DFT results

We ran transition-state theory on optB88-vdW//r2SCAN+rVV10 on the reaction Hf(NMe2)4 → HfC8H24N4(H)* (in which the surface's O-H bond parts, with what it took from the surface in brackets; Hf(NMe2)4 = tetrakis(dimethylamido)hafnium) at a full inhibitor layer of 1,2,4-triazole (bound by triazole + OH* → C2H2N3* + H2O; 4.2 per nm²), less one molecule per cell, on a-HfO2 (6.7 OH/nm²) (1.19 nm² periodic slab, gas held at 10 Pa) (remark: not checked against measurements; one patch of a glass that a learned potential made; with estimated vibrations) and found that its log10 of the forward rate per site in s⁻¹, ignoring the reverse reaction (250 °C) is 4.1.